Calculated properties

Q: What does a mean-field microkinetic model on RPBE//rev-vdW-DF2 (worse than guessing on published processes) give for thermal ALD of CuAl2 on Al-terminated θ-CuAl2(001) from [Cu(iPr-amd)]2, then Al(CH3)3 (doses: 10 Pa for 2 s then 100 Pa for 10 s, with 5 s purges, iPr-amd: N,N'-diisopropylacetamidinate) (remark: this model missed its lab check; the precursor already loosens a ligand as it lands; the model has no sink for the precursor's carbon, so any that stays limits growth; saturation is unsure, as dense layers rebuild the surface; the cycles deposit an excess of the co-reactant's metal, with solid AlN favoured; the co-reactant alone keeps depositing its own metal)?
A: The net growth per cycle (GPC) of Cu at 400 °C is 0.00 atoms/nm².

Q: What does RPBE//r2SCAN+rVV10 give for the reaction Zr* + 4 F* + H2(g) → Zr vacancy + ZrHF3(g) + HF(g) at a top Zr atom (originally bonded to 6 F; already out on the surface, 6.4 Å from its lattice site) on fluorinated m-ZrO$_{2}$($\bar{1}$11) with 18.0 F/nm² (in a rebuilt form of the surface, 1.33 nm² cell) (remark: r2SCAN+rVV10 missed its lab check on which materials etch; the surface has many rebuilt forms, and lower ones may exist; the surface is metastable, as it has a lower form)?
A: The overall reaction energy, normalized per atom removed is 3.01 eV.

Q: What does rev-vdW-DF2 give for the band of the bend of OH bonded to Hf (mixed with the bend of OH bonded to two Hf; Hf-O stretch of OH bonded to two Hf; the lower in wavenumber of 2 such; one mode per cell) on amorphous HfO2 with 6.7 OH per nm² (1.2 nm² cell) (remark: not checked against measurements; one small patch, and a learned potential made the glass)?
A: The infrared intensity per cell for polarization perpendicular to the surface is 6.7 km/mol.

Q: What does r2SCAN ΔSCF on r2SCAN+rVV10 geometries give for a Se atom (bonded to 2 H, and to Ir of the surface) of intact adsorbed H2Se on adsorbate-free Ir(111) (coverage 0.98 per nm²) (remark: its lab check passed, but had no case like this; its calibration, in a metal, may not carry over; at best metastable, as a reacted form is lower)?
A: The Se 3d5/2 BE (vs. E$_{F}$, one-point calibration to experiment) is 56.19 eV.

Q: What does r2SCAN + Kubo-Greenwood on PBEsol geometries give for randomly placed Ru atoms on Al sites in Al3Sc (Pm-3m) (5.8 per 100 lattice sites, or 8% of the Al sites, atoms at rest, averaged over directions)?
A: The residual electrical resistivity is 114 uOhm cm and the residual resistivity per unit defect concentration is 20 μΩ cm per % of sites.

Q: What does RPBE//rev-vdW-DF2 give for the reaction Rh(C2H4)2(acac)* → Rh(CH3C(O)CHC(CH2)O)(C2H4)2* + H* on Rh(111) precovered with 10.2 O per nm² (1.57 nm² cell, acac: acetylacetonate) (remark: it binds differently on the clean surface)?
A: The transition-state destabilisation relative to the clean surface, both energies referenced to the gas (positive = less stable) is 1.01 eV.

Q: What does HSE06 ΔSCF on r2SCAN+rVV10 geometries give for a surface O atom (bonded to Si, and to Mn of the adsorbate; 0.4 Å below the adsorbate-free surface's top heavy atom) beside the adsorbed product of the step O-Mn(EtCp)* + H2O → O-Mn(OH)* + EtCpH (earlier: Mn(EtCp)2 binds at O-H and loses EtCp as EtCpH) on α-cristobalite SiO$_{2}$(101) with 4.9 Q³ silanols/nm² (coverage 0.61 per nm²) (remark: its lab check passed, but had no case like this; the product may have lower forms)?
A: The O 1s core-level binding energy (CLBE, from the surface's pre-adsorption vacuum level, aligned to one measured peak) is 536.50 eV and the O 1s chemical shift referenced to the substrate's own O 1s line is -1.45 eV.

Task: estimate the r2SCAN with HSE06 band edges result for W-site Bi (BiW) in WO$_{3}$ (tungsten trioxide) (P2$_{1}$/c) (in the growth that favours it most, with chemical potentials relative to the elements of -2.05 eV for Bi and -5.96 eV for W) (remark: not checked against measurements).
Answer: defect formation energy at mid-gap 4.06 eV

Q: What does DFT-r2SCAN give for B on Si's site near the interface of HfO2 on Si(001) (0.0 Å into the amorphous HfO2 from interface 1, the upper (001) face of Si against HfO2) (remark: one site in one model; a metastable level in HSE06; includes a wider rearrangement of the stack; the same calculation in HSE06 missed its lab check)?
A: The (+1/0) charge transition level above the Si VBM is 0.49 eV.

Q: What does DD-PBE0 on HSE06 geometries give for Tc substituting for Zn in wurtzite zinc monoxide (P63mc) (charge +1, spin 2, about Cs symmetry, nucleus: O with 3 Zn at 1.99 to 2.01 Å and 1 Tc at 2.10 Å, 2.1 Å from the atom with the most spin)?
A: The ¹⁷O A$_{iso}$ is 0.33 MHz, the A$_{dip}$(¹⁷O) (A∥ = A$_{iso}$ + 2A_dip) is 1.45 MHz, the nuclear quadrupole coupling constant of ¹⁷O is -0.60 MHz and the Voronoi spin population of the atom is 0.049 electrons.

Q: What does optB88-vdW on rev-vdW-DF2 geometries give for an ordered monolayer of the thiol C10H5F17S (R-SH → RS* + ½ H2, R = 1H,1H,2H,2H-perfluorodecyl) on bare Ti(0001) substrate (2.25 molecules per nm², 1 per cell) (remark: not checked against measurements; r2SCAN+rVV10's magnetism here may be an artefact; noisy by about 0.05 eV)?
A: The substrate work function before coating is 4.58 eV.

Task: estimate the optB88-vdW//rev-vdW-DF2 result for the reaction MoOCl* → MoO* + Cl* on Si-terminated Mo3Si(110) precovered with 14.8 Si per nm² (1.35 nm² cell) (remark: the same calculation in rev-vdW-DF2 missed its lab check on clean surfaces' barriers; an adsorbed state may be short-lived; the layer has a lower arrangement that the search missed; the surface itself rearranges).
Answer: intrinsic activation energy of the surface step, from the adsorbed reactant 0.47 eV

Task: estimate the TASK result for V_O near the a-Al$_{2}$O$_{3}$/a-SiO$_{2}$ interface (1.7 Å into the amorphous SiO2 from interface 1) (remark: one site in one model; the same calculation in HSE06 missed its lab check).
Answer: E$_{t}$ − E$_{v}$ (+2/0), a-Al$_{2}$O$_{3}$ 2.07 eV

Task: estimate the r2SCAN on r2SCAN+rVV10 geometries result for a Cl atom (in Cl3Hf; bonded to Hf; accepting an H bond from O; one of 2 alike) of reacted HfCl4 (split into Cl3Hf (on In and O) and Cl (on In)) on hydroxylated (111) surface of bixbyite-type In$_{2}$O$_{3}$ with a bridging OH coverage of 3.4 nm⁻² (coverage 0.56 per nm²) (remark: other products may be lower).
Answer: ground-state QTAIM charge of Cl -0.66 e, final-state Bader charge of Cl, including the core-hole charge 0.06 e, core-hole-induced increase in the adsorbate's Bader electron count (overestimates CT) 0.25 and initial-state Cl 2p3/2 CLS range over like atoms (max − min) 0.08 eV

Task: estimate the optB86b-vdW on r2SCAN geometries result for C-site Sb (SbC) in WC (tungsten carbide) (P$\bar{6}$m2) (rich limits set by the pure elements or spontaneous vacancies, ignoring other compounds) (remark: not checked against measurements).
Answer: dissolution energy of Sb from bulk Sb (W-rich) 8.19 eV and dissolution energy of Sb from bulk Sb (C-rich) 8.68 eV

Q: What does DFT-r2SCAN give for an O atom (bonded to 2 In and 1 Zn; 3.87 Å from the defect) at interstitial H (charge -1; as H on metal; nearest metals Zn at 1.8 Å, In at 1.9 Å, Ga at 2.6 Å, Ga at 3.0 Å and In at 3.0 Å) in amorphous In-Ga-Zn oxide (In:Ga:Zn = 3:2:1) (remark: not checked against measurements; a learned potential made the glass; usually not the lowest form at this charge; without the cell's charged background, about 0.2 eV higher per unit of positive charge; with the core hole its sign may differ)?
A: The O 1s binding energy shift in the initial-state approximation, relative to the O mean in the pristine film is -0.33 eV and the initial-state O 1s core-level binding energy shift relative to the same atom in the defect-free structure is -0.14 eV.